First-principles data

| Formula | Symmetry | System | Theory | Remark | Electron effective mass [m₀] | measured |
|---|---|---|---|---|---|---|
| Cd3ZnTe2Se2 | Amm2 | -2.4% uniaxial strain along [001] | DFT (PBEsol) | - | 0.05 | - |
| ScGaN2 | P3m1 | - | DFT (PBE) | - | 0.21 | - |
| TiSi₂O₆ | C222, no. 21 | pressurized to 4 GPa | DFT (PBEsol) | doubtful | 2.77 | - |
| BiScAl₂O₆ | P2₁/c, no. 14 | - | DFT (PBEsol) | - | 0.65 | - |
| MgZnO₂ | P3m1, no. 156 | - | rSCAN | - | 0.30 | - |
| Ga₄P₃As | Cm, no. 8 | uniaxially strained by +3% along [010], zero transverse strain | DFT (PBEsol) | - | 0.07 | - |
| SnSSe | - | sheet, in-plane strain: +6%, biaxial | r2SCAN+D3(BJ) | - | 0.40 | - |
| SrAl2TiO6 | P4/mmm | - | DFT (PBE) | - | 0.94 | - |
| Pb₂SeTe | P3m1, no. 156 | - | DFT (PBE) | - | 0.74 | - |
| BaSnZr₂O₆ | Pmm2, no. 25 | - | DFT (PBEsol) | - | 0.79 | - |
| Ba₂ZrSnO₆ | Fm3̄m, no. 225 | cell parameters taken from Ba₂TiSnO₆ | DFT (PBE) | - | 1.16 | - |
| Al₄TeSeS₂ | P3m1, no. 156 | - | optB86b-vdW | - | 0.75 | - |
| In₂O₃ | P3₁21, no. 152 | +0.5% biaxial strain parallel to (112̄0) | r2SCAN meta-GGA | - | 0.14 | unstrained In2O3 (Ia-3): electron mass = 0.3 m_e (density-of-states) |
| AlGaO₃ | R3̄, no. 148 | +3% equibiaxial strain in (0001), other strain components zero | DFT (PBEsol) | - | 0.29 | - |
| In₂SeS | P6̄m2, no. 187 | - | DFT-LDA | - | 0.08 | - |
| Sn₄TeS₃Se₄ | P3m1, no. 156 | - | DFT-LDA | - | 0.39 | - |
| ScCu₂GaO₄ | P3̄m1, no. 164 | +3% biaxial strain parallel to (0001) | DFT (PBEsol) | - | 0.46 | - |
| rhombohedral LaAlO3 | R-3c | +3% biaxial strain in the (11-20) plane, other dimensions held | mBJ | doubtful | 1.78 | - |
| CdPtH₆ | R3̄, no. 148 | - | DFT (PBEsol) | - | 0.36 | - |
| GeSiN₂O | Cm, no. 8 | under uniaxial strain of +1% in the [010] direction | DFT-LDA | - | 0.59 | - |
| ScTaO₄ | Cmc2₁, no. 36 | - | DFT (PBE) | doubtful | 2.15 | - |
| CuBiOCl₂ | Cmcm, no. 63 | - | MS2 | doubtful: the gap is so narrow that the bands may be inverted | 0.40 | - |
| Li₄OS | P4̄3m, no. 215 | - | PBEsol+D3(BJ) | - | 0.41 | - |
| GaAlP₂ | Pmc2₁, no. 26 | under uniaxial strain of +1.2% in the [001] direction | DFT (PBE) | - | 0.28 | - |
| chalcopyrite AgAlSe₂ | - | - | DFT-LDA | - | 0.11 | - |
| YLuSi2O7 | C2 | - | DFT (PBE) | - | 0.50 | - |
| ZrHfO4 | P-4m2 | - | DFT-LDA | - | 0.83 | - |
| Sc₂GeSiO₇ | Cm, no. 8 | - | revPBE | - | 2.40 | - |
| Na₃V₆N₁₁ | P4bm, no. 100 | under uniaxial strain of -3% in the [100] direction | DFT (PBEsol) | - | 1.64 | - |
| ZrSi5N8 | I-4 | -0.75% biaxial strain in the (001) plane | GFN1-xTB (tight binding) | - | 3.99 | - |
| Pb₂TiSnO₆ | Pmm2, no. 25 | - | DFT (PBEsol) | - | 0.59 | - |
| Ga₆Al₂P₇As | P3m1, no. 156 | +2.25% biaxial strain parallel to (0001) | DFT (PBEsol) | - | 0.17 | - |